First-principles data

Compound & Case & Functional & Remark & Binding energy per atom relative to free atoms (positive = bound) [eV] \\
\hline
Sn_6 cluster supported on a MoS$_2$ monolayer & most favorable adsorption geometry found, cluster unreacted with the surface & rev-vdW-DF2 & the same calculation in r2SCAN+rVV10 missed its lab check; the program warned about an electronic state & 2.78 \\